Computed values

A (110) slab of LuFeNO [P4/mmm] (9.2 Å thin film) was studied in r²SCAN (remark: doubtful: it includes the strain energy of another functional's geometry), where its surface energy equals 0.90 J/m².
A (11-20) slab of ZrCuSn [P6_3mc] (8.8 Å thin film) was studied in r2SCAN+D3(BJ)-ATM, where its density of states within about 0.2 eV of the Fermi level equals 0.627 states/eV per atom.
Within HSE06, Mo4CoGaSe2S6 [R3m] is found to have a largest spin moment on one atom of 1.679 μB.
Within r2SCAN+rVV10, a (001) slab of CoPSe (cobalt phosphoselenide) [Pbca] (11.1 Å thin film) is found to have an electron affinity of 4.61 eV.
KP (potassium monophosphide) [P2_12_12_1] was studied in PBEsol+D3(BJ) (remark: doubtful: it includes the strain energy of another functional's geometry), where its formation energy equals -0.45 eV per atom.
A (100) slab of CaNiPN (about 7 Å thick, orientation given in the ordered crystal's axes, with lead in place of the outermost calcium) was studied in HSE06 (remark: doubtful: this k-mesh is coarse for a metal), where its work function equals 3.34 eV.
A (110) slab of TaMoN [P4/nmm] (4.3 Å thin film) was studied in r²SCAN, where its work function equals 3.78 eV.
Within HSEsol, Pt substituting for Ir in Ti4IrAu [P4/mmm] (1 in 4) is found to have a density of states within about 0.4 eV of the Fermi level of 0.351 states/eV per atom.
Within r²SCAN, MAX-phase Ti2AlN is found to have a density of states within about 0.4 eV of the Fermi level of 0.424 states/eV per atom.
A (001) slab of NbV2Ga2 (~10 Å slab cut parallel to {110} of the tetragonal parent structure, with W occupying the outermost V sites) was studied in LDA, where its density of states within about 0.2 eV of the Fermi level equals 0.964 states/eV per atom.
Within r²SCAN, a (010) slab of V3C [Pnma] (9.8 Å thin film) is found to have a work function of 4.03 eV.
MgYAuAg [F-43m] was studied in HSE06, where its density of states within about 0.2 eV of the Fermi level equals 0.508 states/eV per atom and its mean Fermi velocity equals 7.068 10⁵ m/s.
SrCaCr2O8 [I-4m2] was studied in r2SCAN+rVV10, where its formation energy equals -2.56 eV per atom.
Zr2SnPt3Se6Te6 [Cm] was studied in r2SCAN+D3(BJ), where its density of states within about 0.4 eV of the Fermi level equals 0.217 states/eV per atom and its energy of mixing from ZrPt2Se3Te3 and ZrSn2Se3Te3 in the P3m1 structure equals -17.61 meV/atom.
Within PBEsol, Cs2BiF6 [Fm-3m] is found to have a formation energy of -2.44 eV per atom.
Within PET-OMAD-S (machine-learned potential), a neutral Au self-interstitial (Au(i)) in Y2Au2Sn [P4_2/mnm] (pure-element reservoirs, 40-atom supercell) is found to have a formation energy of 0.33 eV.
A (10-10) slab of LuRe2 [P6_3/mmc] (9.2 Å thin film) was studied in r²SCAN, where its mean distance to the nearest neighbour equals 2.702 Å, its distance between the film's outermost nuclei equals 7.771 Å and its shortest distance between two atoms equals 2.490 Å.
Within HSE06, the (110) surface of WIr2Al [P4/mmm] (10.0 Å film) is found to have a calculated band gap of 0.00 eV.
BaPbHfZrO6 [Cm] was studied in HSE06 (remark: doubtful: the cell and its end members may not have kept one structure), where its energy of mixing from BaPbHf2O6 and BaPbZr2O6 in the Imm2 structure equals -0.216 meV/atom.
A (11-20) slab of Ni3Ag3Sn2 [R-3m] (10.9 Å thin film) was studied in SCAN+rVV10 (remark: doubtful: it includes the strain energy of another functional's geometry), where its surface energy equals 1.27 J/m².
Within LDA, a (001) slab of Rh8Co [I4/mmm] (7.5 Å thin film) (remark: not the ground state) is found to have a net magnetic moment of 0.25 μB per atom.
Within r²SCAN, TiNb2Co4Ge4 [Imm2] is found to have a formation energy of -0.37 eV per atom.
Within revTPSS, Cr12Ir3Rh [Fm-3] is found to have a density of states within about 0.4 eV of the Fermi level of 1.385 states/eV per atom.
A (100) slab of TiSiSb [P4/nmm] (9.0 Å thin film) was studied in PBEsol, where its work function equals 4.32 eV.
Mo4AsP3 [Pm] was studied in r²SCAN, where its transverse speed of sound in a polycrystal equals 3.814 km/s and its elastic Debye temperature equals 512.1 K.
Within MGGAC, a neutral Zr antisite on the Hf site (Zr(Hf)) (next to 4 S) in Hf3ZrS7Te [Pm] (24-atom simulation cell) (remark: doubtful: the average over energy may be far from the value at the Fermi level itself, and can even change the other way) is found to have a density of states within about 0.4 eV of the Fermi level of 0.097 states/eV per atom.
Within PET-OMat-S (machine-learned potential), a (001) slab of La2Ni3Si2 [C2/m] (17.8 Å thin film) is found to have a surface energy of 1.28 J/m².
The (110) surface of Ta2AuAl [P4mm] (8.0 Å film) was studied in r2SCAN+SOC, where its density of states within about 0.2 eV of the Fermi level equals 0.710 states/eV per atom.
Within MACE-MPA-0 (machine-learned potential), a (100) slab of Ta5WC6 [C2/m] (14.1 Å thin film) is found to have a surface energy of 2.58 J/m².
Within HSE06, a (110) slab of RuNi4 [I4/m] (7.9 Å thin film) (remark: doubtful: it includes the strain energy of another functional's geometry) is found to have a surface energy of 2.51 J/m².
ThPbI2Br4 [Cc] was studied in r2SCAN+rVV10, where its formation energy equals -1.68 eV per atom.
Within r²SCAN, a neutral missing Ni atom (v(Ni)) (site 1 of 4) in MnFePd2Ni4 [Pmm2] (pure-element reservoirs, 32-atom supercell) is found to have a formation energy of 1.66 eV.